Computed values

r2SCAN+rVV10 run on In2Te3 in Imm2, (010) surface, ending in In over Te finished: direction-averaged surface stress (tensile positive) = 0.4 N/m
r²SCAN run on Ti3Se4 in C2/m, (001) surface, ending in half a plane of Se over half a plane of Ti, half a plane of Se and Ti finished: direction-averaged surface stress (tensile positive) = 0.3 N/m
r²SCAN run on Hf4ZrC4 (110) in I4/m, No. 87, terminated by a half layer of Zr, with HfC beneath finished: direction-averaged surface stress (tensile positive) = 1.3 N/m
r²SCAN run on Hf2CuSi4 (110) in Cmcm, No. 63, Hf-terminated, with Si, Si and Cu beneath finished: direction-averaged surface stress (tensile positive) = 1.0 N/m